Simulation summary

| formula | symmetry | case | method | remark | result |
|---|---|---|---|---|---|
| CaCoGa4Pt2 | R-3m | - | SevenNet-0 (machine-learned potential) | - | elastic constant C11 139.0 GPa; elastic constant C12 109.1 GPa; elastic constant C13 59.40 GPa; elastic constant C33 91.57 GPa; elastic constant C44 -5.22 GPa |
| In2Sn5 | R-3m | - | PET-OMat-S (machine-learned potential) | - | elastic constant C11 46.18 GPa; elastic constant C12 34.02 GPa; elastic constant C13 13.68 GPa; elastic constant C33 37.55 GPa; elastic constant C44 3.15 GPa |
| Ga3InN3Sb | P3m1 | - | PET-OMAD-S (machine-learned potential) | doubtful: the cell is unstable against strain in DFT | elastic constant C11 168.7 GPa; elastic constant C12 72.74 GPa; elastic constant C13 37.12 GPa; elastic constant C33 132.7 GPa; elastic constant C44 -13.86 GPa |
| Al6CoGe2 | P-6 | - | MACE-MPA-0 (machine-learned potential) | - | elastic constant C11 83.07 GPa; elastic constant C12 90.25 GPa; elastic constant C13 53.91 GPa; elastic constant C33 101.0 GPa; elastic constant C44 9.38 GPa |
| Rb3VTe4 | I-43m | on the lattice of K3VTe4 | PET-OMAD-S (machine-learned potential) | - | elastic constant C11 39.60 GPa; elastic constant C12 12.75 GPa; elastic constant C44 -0.04 GPa |
| Co2NiPt2 | R3m | - | PET-OMat-S (machine-learned potential) | doubtful: the cell is unstable against strain in DFT | elastic constant C11 299.3 GPa; elastic constant C12 159.6 GPa; elastic constant C13 119.7 GPa; elastic constant C33 345.9 GPa; elastic constant C44 -0.10 GPa |
| GaSc3N3As | P3m1 | - | DFT (PBEsol) | doubtful: the cell is unstable against strain in DFT | elastic constant C11 153.4 GPa; elastic constant C12 90.73 GPa; elastic constant C13 95.58 GPa; elastic constant C33 161.1 GPa; elastic constant C44 -77.68 GPa |
| GaSnY | P6/mmm | - | SevenNet-0 (machine-learned potential) | doubtful: it relaxed to a cell whose proportions differ from the given one's by over 8% | elastic constant C11 81.36 GPa; elastic constant C12 81.28 GPa; elastic constant C13 31.42 GPa; elastic constant C33 52.66 GPa; elastic constant C44 15.12 GPa |